calcium fluosilicate (No. 148) was studied in r2SCAN+D3(BJ)-ATM, where its mean electron effective mass equals 0.58 m_e.